Computed values

According to r²SCANh, Ag7PbCd4Ge4S16 in P1 has a magnetic moment of 0.03 μB/atom.
At the r²SCAN+U level, K4Ni3O6 in P1 shows a magnetic moment of 0.00 μB/atom.